Computed values

| crystal | space group | case | theory | remark | result |
|---|---|---|---|---|---|
| tetragonal KNaMg₂As₂ | P4mm | under biaxial strain of -1.5% in the (100) plane | PBE | - | electron band mass 0.13 m₀ |
| cubic ordered Sn₀.₆₂₅Si₀.₃₇₅ | P4̄3m | - | LDA | - | empirically predicted hardness H_V 5.865 GPa; speed of sound (longitudinal, polycrystalline) 4.683 km s⁻¹; speed of sound (shear waves, polycrystal) 2.755 km s⁻¹; Θ_D (elastic) 301.2 K |
| rhombohedral TlBiSe₂ | R3̄m | - | r²SCAN | - | electron band mass 0.13 m₀ |
| trigonal LaYO₃ | P3m1 | - | SevenNet-0 (machine-learned potential) | - | atomic volume 15.3 Å³/atom |
| trigonal AgGaSeTe | P3m1 | -0.8% strain applied along the [0001] axis | PET-OMat-S (machine-learned potential) | - | energy difference ΔE with respect to the unstrained lattice 0.260 meV per atom; stress along the uniaxial loading direction (positive for tension) -0.428 GPa |
| trigonal ordered Ge₀.₁₂₅Si₀.₈₇₅C | P3m1 | - | PBE | - | formation energy per atom -0.18 eV per atom |
| rhombohedral Ga₄P₂AsSb | R3m | same cell size and shape as In₄P₂AsSb | PBEsol | doubtful | C44 25.45 GPa; Poisson's ratio from the Hill-averaged bulk and shear moduli 0.075; speed of sound (longitudinal, polycrystalline) 3.540 km s⁻¹; speed of sound (shear waves, polycrystal) 2.400 km s⁻¹; Θ_D (elastic) 255.8 K |
| tetragonal CsRbBa₂Cl₆ | P4/mmm | - | PBE0@PBE | - | calculated electronic band gap 6.62 eV |
| Hf8C3N3 | C2/m | C2/m order with 67% unlike pairs | r²SCAN | - | ρ_calc 13.11 g/cm3; mean NN distance 2.237 Å; a 10.27 Å; lattice parameter b 4.553 Å; unit cell dimension c 9.114 Å; β angle of the conventional unit cell 116.4 deg |
| trigonal In₃GaSe₃S | P3m1 | under biaxial strain of +3% in the (0001) plane, other dimensions fixed | PET-MAD-S 1.6+D3(BJ) (machine-learned potential) | without LO-TO splitting | highest optical phonon frequency at Γ 269 cm-1 |
| trigonal Hf₂ZrCN₂ | P3̄m1 | +3% uniaxial deformation along [0001], cell otherwise fixed | PET-OMat-S (machine-learned potential) | - | energy difference ΔE with respect to the unstrained lattice 13.38 meV per atom; stress along the uniaxial loading direction (positive for tension) 11.72 GPa |
| La2PtAgGe2 | P-6m2 | - | PET-OMAD-S (machine-learned potential) | - | formation energy per atom -0.92 eV per atom |